orthorhombic Al3Sb2Se (Immm, orthorhombic)
functional: PBEsol
lowest zone-center optical phonon frequency (negative if imaginary): -78.90 cm⁻¹

CaSiOSe2 (P212121)
functional: SevenNet-0 (machine-learned potential)
lowest zone-center optical phonon frequency (negative if imaginary): 48.03 cm⁻¹

tetragonal AgIn3Sb2Te2 (P-4m2, tetragonal)
functional: PET-MAD-S 1.6 (machine-learned potential)
lowest zone-center optical phonon frequency (negative if imaginary): 26.57 cm⁻¹

rhombohedral CoFe5Pt (R3m, rhombohedral)
functional: EAM (force field)
lowest zone-center optical phonon frequency (negative if imaginary): 35.90 cm⁻¹

tetragonal Co2FeNi (I4/mmm, tetragonal)
functional: PET-OMat-S (machine-learned potential)
lowest zone-center optical phonon frequency (negative if imaginary): 191.6 cm⁻¹

trigonal Al2Au6IrNi3 (P3m1, trigonal)
functional: PET-OMat-S (machine-learned potential)
lowest zone-center optical phonon frequency (negative if imaginary): 30.57 cm⁻¹

monoclinic Se8W5 (C2/m, monoclinic)
functional: PET-MAD-S 1.6 (machine-learned potential)
lowest zone-center optical phonon frequency (negative if imaginary): 34.55 cm⁻¹

tetragonal NiPtW6 (P4/mmm, tetragonal)
functional: MACE-MPA-0 (machine-learned potential)
lowest zone-center optical phonon frequency (negative if imaginary): 65.27 cm⁻¹